With r2SCAN, we obtain for TiK2F6 in P-3m1 a distance to the next valence band of 0.00 eV.
Calculations on V3Te4 in C2/m with r2SCAN yield a mean Bader basin volume (V) of 12.4 Å³ and a mean Bader basin volume (Te) of 33.6 Å³.
With r2SCAN, we obtain for CaPr2B10O19 in C2 (remark: 4f levels left out) a theoretical least direct gap of 6.41 eV.
With r2SCAN, we obtain for AgTi5Sb3 in P6_3/mcm a volume of 18.3 Å³/atom.
Calculations on Ir2Al8Si in C2/m with r2SCAN yield a bulk modulus of 139 GPa.
With r2SCAN, we obtain for SnRh2Ca in Fm-3m a shear modulus of 58.4 GPa, a Young's modulus of 153 GPa, a Poisson ratio of 0.31, a density of 8.67 g/cm³, a hydrostatic bulk modulus of 131 GPa and a universal anisotropy index of 0.08.
Calculations on MnHgNa2I6 in R3 with HSE06 yield a theoretical band gap of 2.61 eV.
With r2SCAN, we obtain for AlGaRu2 in Fm-3m a bulk modulus of 226 GPa.
Calculations on Rh2Ba6PBr3 in C2/m with r2SCAN+rVV10 shifted to the HSE06 gap yield a refractive index at 589 nm (at 7° from c) of 3.24, a refractive index at 589 nm (along b) of 3.32 and a refractive index at 589 nm (nearly perpendicular to the bc plane) of 3.32.
Calculations on IrHf3N in Cmcm with r2SCAN yield an elastic constant (C44) of 93.9 GPa, an elastic constant (C55) of 128 GPa and an elastic constant (C66) of 129 GPa.
With r2SCAN+U, we obtain for VCa2F8 in C2/m a nearest neighbours (V–F) of 1.77 Å and a nearest neighbours (Ca–F) of 2.24 Å.
With r2SCAN+rVV10, we obtain for PuTl3Br2Cl6 in C2/m a sizes of spin moments (with spin-orbit coupling, Pu) of 3.97 μB and a net spin moment (with spin-orbit coupling) of 4.24 μB per formula unit.